With LAK on r2SCAN geometries, we obtain for InGaZnO4 (R3m) with Be on 11.1% of the Zn sites (1.4×10²¹ cm⁻³) (crystal with Ga and Zn in separate layers, periodic array of neutral dopants, at the undoped r2SCAN lattice, no spin-orbit coupling) (remark: not checked against measurements) a number of free carriers per dopant atom in the host bands of 0.00.

With HSE06 on r2SCAN geometries, we obtain for InGaZnO4 (R3m) with Al on 25% of the In sites (3.1×10²¹ cm⁻³) (crystal with Ga and Zn in separate layers, periodic array of neutral dopants, at the undoped r2SCAN lattice, no spin-orbit coupling) (remark: not checked against measurements) a number of free carriers per dopant atom in the host bands of 0.00, a computed undoped host band gap of 2.996 eV and a computed occupied–unoccupied gap of the doped cell on the sampled k-grid of 3.007 eV.

With LAK on r2SCAN geometries, we obtain for β-Ga2O3:Y (C2/m) with [Y] = 1.6×10²¹ cm⁻³ (4.17% of the Ga sites) (charge-neutral periodic doping, site bonded to 6 oxygen atoms, cell fixed to the undoped r2SCAN lattice, dopant site symmetry m, no spin-orbit interaction) (remark: not checked against measurements) a number of free carriers per dopant atom in the host bands of 0.00.

With HSE06 on r2SCAN geometries, we obtain for InAs (F-43m) with Al on 6.25% of the In sites (1.1×10²¹ cm⁻³) (periodic array of neutral dopants, at the undoped r2SCAN+rVV10 lattice, no spin-orbit coupling) (remark: not checked against measurements) a number of free carriers per dopant atom in the host bands of 0.00, a computed undoped host band gap of 0.377 eV and a computed occupied–unoccupied gap of the doped cell on the sampled k-grid of 0.436 eV.

With TASK on r2SCAN geometries, we obtain for SnO2 (P42/mnm) with Si on 6.25% of the Sn sites (1.7×10²¹ cm⁻³) (periodic array of neutral dopants, at the undoped r2SCAN lattice, no spin-orbit coupling) (remark: not checked against measurements) a number of free carriers per dopant atom in the host bands of 0.00.

With LAK on r2SCAN geometries, we obtain for Bi-doped GaAs (F-43m, 6.25% of As sites substituted, 1.4×10²¹ cm⁻³) (neutral dopants in a periodic supercell, undoped r2SCAN lattice parameters, without SOC) (remark: not checked against measurements) a number of free carriers per dopant atom in the host bands of 0.00.

With TASK on r2SCAN geometries, we obtain for In2O3 (Ia-3) doped with scandium to 9.5×10²⁰ cm⁻³ (3.12% of the indium sites) (periodic neutral impurity centers of point group 2, first coordination shell of 6 O, pristine r2SCAN lattice vectors, non-SOC calculation) (remark: not checked against measurements; another form is close in energy, and other methods may prefer it) a number of free carriers per dopant atom in the host bands of 0.00.

With HSE06 on r2SCAN geometries, we obtain for β-Ga2O3:In (C2/m) with [In] = 1.6×10²¹ cm⁻³ (4.17% of the Ga sites) (charge-neutral periodic doping, site bonded to 6 oxygen atoms, cell fixed to the undoped r2SCAN lattice, dopant site symmetry m, no spin-orbit interaction) (remark: not checked against measurements) a number of free carriers per dopant atom in the host bands of 0.00, a computed undoped host band gap of 4.149 eV and a computed occupied–unoccupied gap of the doped cell on the sampled k-grid of 4.172 eV.

Calculations on 4H-SiC (P63mc) with Sn on 6.25% of the Si sites (3.0×10²¹ cm⁻³) (periodic array of neutral dopants, site beside 4 C (hexagonal), at the undoped r2SCAN lattice, site symmetry 3m, no spin-orbit coupling) with LAK on r2SCAN geometries (remark: not checked against measurements; another form is close in energy, and other methods may prefer it) yield a number of free carriers per dopant atom in the host bands of 0.00.

Calculations on R3m InGaZnO4 with 11.1% of the Zn atoms replaced by Ca (1.4×10²¹ cm⁻³) (crystal with separate Ga and Zn layers, neutral dopants in a periodic supercell, undoped r2SCAN lattice parameters, without SOC) with TASK on r2SCAN geometries (remark: not checked against measurements) yield a number of free carriers per dopant atom in the host bands of 0.00.

With LAK on r2SCAN geometries, we obtain for Si3Ge (P-4m2) with C on 3.12% of the Ge sites (3.8×10²⁰ cm⁻³) (ordered alloy, periodic array of neutral dopants, at the undoped r2SCAN lattice, no spin-orbit coupling) (remark: not checked against measurements) a number of free carriers per dopant atom in the host bands of 0.00.

With LAK on r2SCAN geometries, we obtain for Si (Fd-3m) with Sn on 1.56% of the Si sites (7.7×10²⁰ cm⁻³) (periodic array of neutral dopants, at the undoped r2SCAN lattice, no spin-orbit coupling) (remark: not checked against measurements) a number of free carriers per dopant atom in the host bands of 0.00.

Calculations on Ge-site-doped SiGe (F-43m) with 7.3×10²⁰ N atoms per cm³ (3.12% of that sublattice) (ordered alloy, neutral dopants in a periodic supercell, undoped r2SCAN lattice parameters, 3m site symmetry, without SOC) with HSE06 on r2SCAN geometries (remark: not checked against measurements; one dopant per cell can't show mixed charge states) yield a number of free carriers per dopant atom in the host bands of 0.00.

With HSE06 on r2SCAN geometries, we obtain for Ge (Fd-3m) doped with 1.56 at.% substitutional N (6.8×10²⁰ cm⁻³) (periodic neutral impurities, r2SCAN lattice of the undoped host, spin-orbit coupling neglected, conduction band minimum taken at the L point) (remark: not checked against measurements; one dopant per cell can't show mixed charge states) a number of free carriers per dopant atom in the host bands of 0.00.

Calculations on 4H-SiC (P63mc) with Al on 1.56% of the C sites (7.6×10²⁰ cm⁻³) (periodic array of neutral dopants, site beside 4 Si (hexagonal), at the undoped r2SCAN lattice, site symmetry 3m, no spin-orbit coupling) with DFT (r2SCAN) (remark: not checked against measurements; another form is close in energy, and other methods may prefer it; one dopant per cell can't show mixed charge states) yield a number of free carriers per dopant atom in the host bands of 0.00.

With HSE06 on r2SCAN geometries, we obtain for β-Ga2O3:B (C2/m) with [B] = 1.6×10²¹ cm⁻³ (4.17% of the Ga sites) (charge-neutral periodic doping, site bonded to 4 oxygen atoms, cell fixed to the undoped r2SCAN lattice, dopant site symmetry m, no spin-orbit interaction) (remark: not checked against measurements; another form is close in energy, and other methods may prefer it) a number of free carriers per dopant atom in the host bands of 0.00.

With HSE06 on r2SCAN geometries, we obtain for the 3C polytype of SiC (F-43m) with germanium substituting for 3.7% of the carbon at a dopant density of 1.8×10²¹ cm⁻³ (neutral dopants in a periodic supercell, undoped r2SCAN lattice parameters, without SOC) (remark: not checked against measurements) a number of free carriers per dopant atom in the host bands of 0.00, a computed undoped host band gap of 2.224 eV and a computed occupied–unoccupied gap of the doped cell on the sampled k-grid of 1.353 eV.

With TASK on r2SCAN geometries, we obtain for the 3C polytype of SiC (F-43m) with gallium substituting for 3.12% of the carbon at a dopant density of 1.5×10²¹ cm⁻³ (neutral dopants in a periodic supercell, undoped r2SCAN lattice parameters, without SOC) (remark: not checked against measurements; one dopant per cell can't show mixed charge states) a number of free carriers per dopant atom in the host bands of 0.00.

Calculations on Ti-doped SnO2 (P42/mnm, 3.12% of Sn sites substituted, 8.6×10²⁰ cm⁻³) (neutral dopants in a periodic supercell, undoped r2SCAN lattice parameters, without SOC) with HSE06 on r2SCAN geometries (remark: not checked against measurements) yield a number of free carriers per dopant atom in the host bands of 0.00, a computed undoped host band gap of 2.827 eV and a computed occupied–unoccupied gap of the doped cell on the sampled k-grid of 2.900 eV.

With HSE06 on r2SCAN geometries, we obtain for Sb-substituted beta-Ga2O3 (C2/m, Ga-site fraction 2.5%, dopant concentration 9.5×10²⁰ cm⁻³) (charge-neutral periodic doping, site bonded to 6 oxygen atoms, cell fixed to the undoped r2SCAN lattice, dopant site symmetry m, no spin-orbit interaction) (remark: not checked against measurements; one dopant per cell can't show mixed charge states) a number of free carriers per dopant atom in the host bands of 0.00.

With DFT (r2SCAN), we obtain for R3m InGaZnO4 with 25% of the Ga atoms replaced by B (3.1×10²¹ cm⁻³) (crystal with Ga and Zn in separate layers, periodic array of neutral dopants, at the undoped r2SCAN lattice, site symmetry 3m, no spin-orbit coupling) (remark: not checked against measurements) a number of free carriers per dopant atom in the host bands of 0.00.

Calculations on As-site-doped GaAs (F-43m) with 8.1×10²⁰ O atoms per cm³ (3.7% of that sublattice) (neutral dopants in a periodic supercell, undoped r2SCAN lattice parameters, without SOC) with LAK on r2SCAN geometries (remark: not checked against measurements; one dopant per cell can't show mixed charge states) yield a number of free carriers per dopant atom in the host bands of 0.00.

Calculations on InGaZnO4 (R3m) with Al on 4% of the In sites (4.9×10²⁰ cm⁻³) (crystal with Ga and Zn in separate layers, periodic array of neutral dopants, at the undoped r2SCAN lattice, no spin-orbit coupling) with TASK on r2SCAN geometries (remark: not checked against measurements) yield a number of free carriers per dopant atom in the host bands of 0.00.

With TASK on r2SCAN geometries, we obtain for Si (Fd-3m) doped with 1.85 at.% substitutional Sn (9.2×10²⁰ cm⁻³) (neutral dopants in a periodic supercell, undoped r2SCAN lattice parameters, without SOC) (remark: not checked against measurements) a number of free carriers per dopant atom in the host bands of 0.00.

With LAK on r2SCAN geometries, we obtain for GaN (P63mc) with Ge on 2.08% of the N sites (9.2×10²⁰ cm⁻³) (periodic array of neutral dopants, at the undoped r2SCAN lattice, no spin-orbit coupling) (remark: not checked against measurements; one dopant per cell can't show mixed charge states) a number of free carriers per dopant atom in the host bands of 0.00.

Calculations on SnO2 (P42/mnm) doped on the Sn site at an atomic ratio Zr/(Zr+Sn) of 6.25% (1.7×10²¹ cm⁻³) (neutral dopants in a periodic supercell, undoped r2SCAN lattice parameters, without SOC) with HSE06 on r2SCAN geometries (remark: not checked against measurements) yield a number of free carriers per dopant atom in the host bands of 0.00, a computed undoped host band gap of 2.827 eV and a computed occupied–unoccupied gap of the doped cell on the sampled k-grid of 3.103 eV.

With HSE06 on r2SCAN geometries, we obtain for β-Ga2O3:W (C2/m) with [W] = 3.2×10²¹ cm⁻³ (8.33% of the Ga sites) (charge-neutral periodic doping, site bonded to 6 oxygen atoms, cell fixed to the undoped r2SCAN lattice, dopant site symmetry m, no spin-orbit interaction) (remark: not checked against measurements; one dopant per cell can't show mixed charge states) a number of free carriers per dopant atom in the host bands of 0.00.

With DFT (r2SCAN), we obtain for crystalline Si3Ge (P-4m2) with 3.8×10²⁰ cm⁻³ of Sn impurities at 3.12% Ge-site occupancy (long-range-ordered alloy, regularly spaced neutral dopants, constrained to the pristine r2SCAN cell, no SO coupling) (remark: not checked against measurements) a number of free carriers per dopant atom in the host bands of 0.00.

Calculations on N-substituted 4H-SiC (P63mc, 2.08% of Si atoms replaced, dopant density 1.0×10²¹ cm⁻³) (neutral dopant in a periodic supercell, hexagonal site with 4 C neighbors, undoped r2SCAN lattice parameters, 3m site symmetry, without SOC) with TASK on r2SCAN geometries (remark: not checked against measurements; another form is close in energy, and other methods may prefer it; one dopant per cell can't show mixed charge states) yield a number of free carriers per dopant atom in the host bands of 0.00.

With DFT (r2SCAN), we obtain for InGaZnO4 (R3m) with Tl on 11.1% of the In sites (1.4×10²¹ cm⁻³) (crystal with Ga and Zn in separate layers, periodic array of neutral dopants, at the undoped r2SCAN lattice, no spin-orbit coupling) (remark: not checked against measurements) a number of free carriers per dopant atom in the host bands of 0.00.

Calculations on R3m InGaZnO4 with 25% of the Ga atoms replaced by Y (3.1×10²¹ cm⁻³) (crystal with separate Ga and Zn layers, neutral dopants in a periodic supercell, undoped r2SCAN lattice parameters, without SOC) with TASK on r2SCAN geometries (remark: not checked against measurements) yield a number of free carriers per dopant atom in the host bands of 0.00.

With HSE06 on r2SCAN geometries, we obtain for R3m InGaZnO4 with 11.1% of the Ga atoms replaced by Ce (1.4×10²¹ cm⁻³) (crystal with separate Ga and Zn layers, neutral dopants in a periodic supercell, undoped r2SCAN lattice parameters, without SOC) (remark: not checked against measurements; one dopant per cell can't show mixed charge states) a number of free carriers per dopant atom in the host bands of 0.00.